DFT results

formula; functional; remark; result
the reaction CHCC* → CH* + C2* on Mo(110); optB88-vdW//rev-vdW-DF2; the same calculation in rev-vdW-DF2 missed its lab check; activation energy from the adsorbed reactant 0.47 eV
elementary step CCCHCCHCC* + * → CCHCCHCC* + C* on Ru(10-15); RPBE//rev-vdW-DF2; the barrier may be too low, as DFT didn't follow the whole path; activation energy from the adsorbed reactant 1.38 eV
conversion of the ring species cyclo[C(CH2CH3)CH2CH2CH2CH]* to cyclo[C(CH2CH3)CH2CH2CHCH]* with release of H* onto Rh(111); rev-vdW-DF2; this method missed its lab check; "activation energy from the adsorbed reactant 0.31 eV; transition-state energy relative to the gas-phase reactant -1.12 eV"
the reaction Al(N(CH3)2)3F* → Al(N(CH3)2)3* + F* on Al-terminated Al3Ti(110); r²SCAN+rVV10//rev-vdW-DF2; the same calculation in rev-vdW-DF2 missed its lab check; activation energy from the adsorbed reactant 0.58 eV